Computed values

Formula, Symmetry, Method, Result
K2SrNb5SbCl18, P1, HSE06 hybrid DFT, computed direct band gap 1.62 eV; computed band gap with SOC 1.58 eV; density ρ 3.01 g/cm3; energy above the lowest-energy combination of other phases 75 meV/atom
Sb2TeS2, R3m, HSE06 hybrid DFT, computed direct band gap 1.05 eV; computed band gap with SOC 0.72 eV
Al8SnO14 (aluminum tin oxide), No. 26, HSE06 hybrid DFT, computed direct band gap 2.76 eV
Ba2LuO6Sb, No. 225, HSE06 hybrid DFT, computed direct band gap 5.46 eV
calcium thiocyanate (Ca(SCN)2), No. 15, HSE06 hybrid DFT, computed direct band gap 4.73 eV
PbAl2Te4 (lead aluminum telluride), No. 125, HSEsol, computed direct band gap 1.82 eV; density ρ 5.91 g/cm3; energy above the lowest-energy combination of other phases 5 meV/atom
SrTiSi2O7, Cmcm, HSE06 hybrid DFT, computed direct band gap 5.89 eV; computed band gap with SOC 5.81 eV; density ρ 3.65 g/cm3; energy above the lowest-energy combination of other phases 15 meV/atom
InNbO3 (indium niobium oxide), No. 148, HSE06 hybrid DFT, computed direct band gap 1.67 eV